DFT results

- bare Ir(111), band of the Mo-Cl stretch of Cl bonded to Mo (one mode per cell) at the reacting site after the step MoO2Cl2 → MoOCl2* + O*, 1.0 nm² cell: rev-vdW-DF2 (remark: such values missed their lab check in r2SCAN+rVV10; the product may have lower forms) harmonic vibrational frequency 401 cm-1